Simulation summary

Within PET-OMat-S (machine-learned potential), WReS₂Se₂ (P3m1, no. 156) (remark: doubtful: it includes the strain energy of another functional's geometry) is found to have a formation energy of -0.41 eV per atom.
Within DFT (LDA), MgN<sub>2</sub>Sn (P3m1, trigonal) is found to have a formation energy of -0.49 eV per atom.
LaYAl2O6 (Fm-3m) was studied in SevenNet-l3i5 (machine-learned potential), where its formation energy equals -3.24 eV per atom.
Ti3NbN4 (P4/mmm) was studied in MACE-MPA-0 (machine-learned potential), where its formation energy equals -1.57 eV per atom.
B<sub>3</sub>NP<sub>2</sub> (P3m1, trigonal) was studied in DFT (PBEsol), where its formation energy equals -0.31 eV per atom.
Within DFT (PBE), CdHf5 (P-62m) is found to have a formation energy of 0.05 eV per atom.
Within PET-OMat-S (machine-learned potential), ordered ReSe₁.₅Te₀.₅ (Pmn2₁, No. 31) (remark: doubtful: it includes the strain energy of another functional's geometry) is found to have a formation energy of 0.01 eV per atom.
anatase-type ZrO2 (I41/amd) was studied in DFT (PBEsol), where its formation energy equals -3.50 eV per atom. Experimentally, ZrO2 (baddeleyite, P21/c) has a formation enthalpy of -1100.6 kJ/mol.